First-principles data

## GaAl3P3As (#156)
PBEsol results
ΔE_f: -0.49 eV per atom

## Rb3AgTe (P63/m)
optB88-vdW results
remark: doubtful: it includes the strain energy of another functional's geometry
ΔE_f: -0.65 eV per atom

## Cu3Au-type MnNi3
RPA@PBEsol results
remark: doubtful: it includes the strain energy of another functional's geometry
ΔE_f: -0.13 eV per atom

## Sn5PbC4Ge2 (#1)
BEEF-vdW results
ΔE_f: 0.75 eV per atom

## TaReS3Se (#156)
HSE06+D3(BJ) results
ΔE_f: -0.77 eV per atom

## IrB (P63/mmc)
PBEsol results
ΔE_f: -0.22 eV per atom

## HfZrSe10 (#38)
r²SCAN+D3(BJ) results
ΔE_f: -0.77 eV per atom

## CaMgZn2Cd (I-4m2)
PET-MAD-S 1.6 (machine-learned potential) results
ΔE_f: -0.25 eV per atom

## MgBeZn4Te6 (#156)
LAK results
remark: doubtful: it includes the strain energy of another functional's geometry
ΔE_f: -0.59 eV per atom

## Ba3Sc4O9 (R-3)
MACE-MPA-0 (machine-learned potential) results
ΔE_f: -3.35 eV per atom

## Ga7N3Sb4 (#146)
rSCAN results
remark: doubtful: it includes the strain energy of another functional's geometry
ΔE_f: -0.07 eV per atom

## CuHg2GaTe2SeS (#1)
PET-OMat-S (machine-learned potential) results
ΔE_f: -0.26 eV per atom

## InGaSe2 (#166)
PET-OMAD-S (machine-learned potential) results
ΔE_f: -0.41 eV per atom

## PbLa2TiO6 (#14)
r²SCAN+rVV10 results
remark: doubtful: it includes the strain energy of another functional's geometry
ΔE_f: -3.13 eV per atom

## In2AlGaS4 (#121)
PBEsol results
ΔE_f: -0.67 eV per atom

## ZnCN2 (#166)
LDA results
remark: doubtful: it includes the strain energy of another functional's geometry
ΔE_f: -0.15 eV per atom

## Hf2TaNbGe2 (P-4m2)
optB86b-vdW results
ΔE_f: -0.59 eV per atom

## Sn2GeSi (#115)
r2SCAN results
ΔE_f: 0.10 eV per atom

## HfTiZrNi4Sb4 (I-4)
r²SCAN+rVV10 results
ΔE_f: -0.67 eV per atom

## IrO3 (R-3c)
PBEsol results
ΔE_f: -0.64 eV per atom

## Ti6TeSe3 (#38)
LDA results
remark: doubtful: it includes the strain energy of another functional's geometry
ΔE_f: -0.88 eV per atom

## SrCAs2 (R-3m)
r2SCAN results
ΔE_f: 0.04 eV per atom

## AgAu4Sn (#216)
MACE-MPA-0 (machine-learned potential) results
ΔE_f: 0.01 eV per atom

## SrCaC4N4S4 (C2)
rev-vdW-DF2 results
remark: doubtful: it includes the strain energy of another functional's geometry
ΔE_f: -0.53 eV per atom